DFT results

formula, symmetry, case, theory, remark, result
amorphous indium gallium zinc oxide with an atomic ratio of In:Ga:Zn = 5:1:3, -, "Zn atom (bonded to 5 O; 2.50 Å from the defect) at interstitial H (charge -1; as a hydroxyl; nearest metals In at 2.5 Å, In at 2.5 Å, Zn at 2.5 Å, In at 2.6 Å and In at 2.7 Å)", HSE06 on r2SCAN geometries, "such values missed their lab check; a learned potential made the glass; it may ionize in a larger cell; metals trap two of the electrons, and in HSE06 such forms are almost never as stable as charge +1; includes a lasting rearrangement of the glass", ⁶⁷Zn quadrupole coupling constant (C_Q) -26.3 MHz
Al3Ni2, P-3m1, "freestanding NW (wire axis ∥ [2-1-10], D = 1.08 nm), 27 atoms per unit cell, composition Al16Ni11, T = 300 K, transport along the wire axis", PBEsol on rescaled r2SCAN geometries, not checked against measurements, G_ball 6.25 G₀; ballistic conductance per unit cross-sectional area 0.532 ×10¹⁵ S/m²; conductance per unit cross section relative to bulk in the ballistic limit 0.892; conductivity relative to bulk at the same constant relaxation time 0.496